Computed values

[Mn(C<sub>3</sub>H<sub>4</sub>N<sub>2</sub>)<sub>2</sub>(H<sub>2</sub>O)<sub>4</sub>]²⁺(aq) (octahedral, sextet, ligand bound by 2 ring N, protonated at ring N ×2; ligand, in any protonation state: imidazole) was studied in ωB97M-V/SMD//B3LYP-D4 with no outer waters, where its lowest Wiberg bond order from Mn to the ligand's ring N equals 0.20, its highest Wiberg bond order from Mn to the ligand's ring N equals 0.21, its lowest Mn–O(H2O) WBI equals 0.13 and its WBI_max(Mn–OH₂) equals 0.14.